When a sheet of GaCl in C2/m (2 layers) is calculated with rVV10, the E_vac − E_CBM is 4.71 eV. When lutetium incorporated on the platinum sublattice in fct CoPt (1 in every 16 substituted) is calculated with HSE06, the electronic DOS in a window of about ±0.4 eV centered on the Fermi energy is 0.320 states/eV per atom, the spin polarization P close to the Fermi level is -38.86 %, the cell spin magnetic moment is 41.01 μ_B and the largest local spin magnetic moment μ_spin is 2.453 μ_B.